Simulation summary

crystal  space group  theory  long-wave birefringence by independent particles  long-wave refractive index by independent particles
ilmenite-type TiSnO3  -  r2SCAN with independent particles and HSE06's gap, at long wavelengths  0.111  2.23
Ge3 Li2 N4 O1  Cm  r2SCAN+rVV10 with independent particles and HSE06's gap, at long wavelengths  0.029  2.07
Br9 Cs3 Ge2  P3m1  r2SCAN+rVV10 with independent particles and HSE06's gap, at long wavelengths  0.011  2.24
Br2 In1 O1 Sc1  Cmcm  r2SCAN+rVV10 with independent particles and HSE06's gap, at long wavelengths  0.070  2.22